Computed values

LDA gives CuAu2SbSe4 (I-4, tetragonal) (remark: doubtful: it includes the strain energy of another functional's geometry) an energy of mixing from Cu3SbSe4 and Au3SbSe4 in the I-42m structure of 2.185 meV/atom.
HSE06 predicts that Cu2AuSbSe4 (I-42m, tetragonal) (remark: doubtful: the cell and its end members may not have kept one structure) has an energy of mixing from Cu3SbSe4 and Au3SbSe4 in the I-42m structure of -4.332 meV/atom.